First-principles data

## Hg2SnCl6 (C2/c)
r2SCAN+rVV10 results
mean Bader basin volume V_Bader of Hg: 23.7 Å³
mean Bader basin volume V_Bader of Sn: 26.3 Å³
mean Bader basin volume V_Bader of Cl: 30.6 Å³

## BiHP4O12 (P-1)
r2SCAN results
mean Bader basin volume V_Bader of Bi: 17.1 Å³
mean Bader basin volume V_Bader of H: 1.5 Å³
mean Bader basin volume V_Bader of P: 2.8 Å³
mean Bader basin volume V_Bader of O: 16.2 Å³

## Sr3Ag9Zn2 (Immm)
r2SCAN results
mean Bader basin volume V_Bader of Sr: 19.7 Å³
mean Bader basin volume V_Bader of Ag: 24.1 Å³
mean Bader basin volume V_Bader of Zn: 18.3 Å³

## Sc3Au4Si4 (Immm)
r2SCAN results
mean Bader basin volume V_Bader of Sc: 11.6 Å³
mean Bader basin volume V_Bader of Au: 22.3 Å³
mean Bader basin volume V_Bader of Si: 17.0 Å³

## Eu2SI2 (R-3m)
r2SCAN+rVV10 results
mean Bader basin volume V_Bader of Eu: 20.9 Å³
mean Bader basin volume V_Bader of S: 32.7 Å³
mean Bader basin volume V_Bader of I: 49.0 Å³

## Ti2VO4 (Fdd2)
r2SCAN+U results
mean Bader basin volume V_Bader of Ti: 8.4 Å³
mean Bader basin volume V_Bader of V: 8.9 Å³
mean Bader basin volume V_Bader of O: 12.2 Å³

## SrMgRhZn (R3m)
r2SCAN results
mean Bader basin volume V_Bader of Sr: 23.1 Å³
mean Bader basin volume V_Bader of Mg: 14.0 Å³
mean Bader basin volume V_Bader of Rh: 35.9 Å³
mean Bader basin volume V_Bader of Zn: 22.8 Å³

## V5Mo6Al (Cmmm)
r2SCAN results
mean Bader basin volume V_Bader of V: 11.7 Å³
mean Bader basin volume V_Bader of Mo: 17.6 Å³
mean Bader basin volume V_Bader of Al: 11.0 Å³